DFT results

| crystal | case | functional | remark | energy relative to 1 perovskite SrHfO3 + 1 rock-salt SrO [meV per formula unit] |
|---|---|---|---|---|
| Ruddlesden-Popper Sr2HfO4 | stress-free | r2SCAN+rVV10 | not checked against measurements | 113.3 |